r2SCAN+rVV10 gives Bi4InTe7 (P-3m1) a ħω_p,a of 1.26 eV, a plasma frequency for light polarized along b of 1.26 eV, a c-axis plasma energy ħω_p of 0.76 eV and a maximum plasma frequency over all directions of 1.26 eV.

DFT (r2SCAN) predicts that an A15 Nb3Al(321) slab has an electron work function of 3.77 eV.

strained cells' levels (r2SCAN, without spin-orbit coupling) gives RbLiTe (P4/nmm) a deformation potential constant for holes of 1.4 eV.

hybrid DFT (HSE06) predicts that MgCd2Te3 (Imm2) has a calculated bandgap energy of 2.06 eV.